compound  space group  method  average volume per atom [Å^3/atom]
trigonal Mg2CoSe3  P-3m1, no. 164  r²SCAN+rVV10  18.7